DFT results

crystal & space group & case & theory & remark & result \\
\hline
trigonal MnFe₂Co₄Pd₂ & P3m1 & - & PET-OMat-S (machine-learned potential) & - & C44 63.78 GPa; ν_VRH 0.055 \\
tetragonal Cs₂MgCdSb₂ & P4̄m2 & - & r2SCAN & - & bulk modulus B 19 GPa \\
Ru₄Co & - & (0001)-cut slab, about 11 Å thick ({111} on the underlying cubic axes) & LDA & doubtful & magnetization M 0.16 μB per atom \\
trigonal SrRu₂O₆ & P3̄1m & Y dopant on a Ru site (YRu), 16.7% Y & LDA & doubtful: the moment doesn't fit the electron count, so bands are partly filled on this k-mesh & total magnetic moment per cell 1.36 μ_B; highest spin moment of any atom 0.804 μ_B \\
monoclinic ordered GaSe₀.₇₅S₀.₂₅ & C2/m & 2D slab, 3 layers & HSE06+D3(BJ) & doubtful & electron band mass 0.30 m_0 \\
orthorhombic LaIrIn₂ & Cmcm & (010) face, 5.1 Å film & HSE06 & - & electronic density of states near the Fermi level (within about 0.2 eV) 0.751 states/eV per atom \\
trigonal Ru₂NiCu₅ & P3m1 & (112̄0) face, 3.9 Å film & r2SCAN & doubtful & γ_surf 2.09 J/m^2 \\
AgGaTe2 & P21/c & (010) surface, 8.2 Å film & HSE06 & - & ionisation energy 5.67 eV \\